With r2SCAN on HSE06 geometries, we obtain for substitutional Os on the Si site (Os(Si)) in 4H-silicon carbide in No. 186 (4H polytype, charge -1, spin 1/2, on the hexagonal site of Si, about Cs symmetry, nucleus: C with 3 Si at 1.85 to 1.88 Å and 1 Os at 2.00 Å, 2.0 Å from the atom with the most spin, mean of 2 alike) (remark: in a test radical the isotropic part was over 25% off the all-electron value) a ¹³C Fermi contact term a of -7.52 MHz and a dipolar ¹³C hyperfine coupling constant T (A∥ = a_iso + 2T) of 2.91 MHz.
Calculations on a substitutional Ge impurity neighboring a substitutional O impurity (Ge(C)–O(C)) in cubic diamond (carbon) (charge -1, spin 1/2, about C1 symmetry, nucleus: C with 4 C at 1.48 to 1.56 Å, 1.48 Å from the atom with the most spin) with PBEsol on HSE06 geometries yield a ¹³C Fermi contact term a of -17.1 MHz, a dipolar ¹³C hyperfine coupling constant T (A∥ = a_iso + 2T) of 1.58 MHz and a Voronoi spin population of the atom of 0.010 electrons.
Calculations on substitutional C on the Si site neighboring substitutional Zr on the Si site (C(Si)–Zr(Si)) in α-quartz silicon dioxide (charge +1, spin 1/2, about C1 symmetry, nucleus: C with 3 O at 1.25 to 1.30 Å, part of the defect, 2.61 Å from the atom with the most spin) with HSE yield a ¹³C Fermi contact term a of -0.25 MHz, a dipolar ¹³C hyperfine coupling constant T (A∥ = a_iso + 2T) of 1.03 MHz and a Voronoi spin population of the atom of 0.001 electrons.
With DD-PBE0 on HSE06 geometries, we obtain for substitutional C on the O site neighboring substitutional W on the Hf site (C(O)–W(Hf)) in monoclinic hafnia in No. 14 (charge +1, spin 1/2, on the O site with 4 Hf at a mean 2.20 Å, about C1 symmetry, nucleus: C with 1 W at 1.91 Å and 3 Hf at 2.33 to 2.44 Å, part of the defect and with the most spin) (remark: this charge is never the stable one) a ¹³C Fermi contact term a of 36.5 MHz, a dipolar ¹³C hyperfine coupling constant T (A∥ = a_iso + 2T) of 55.5 MHz and a Voronoi spin population of the atom of 0.678 electrons.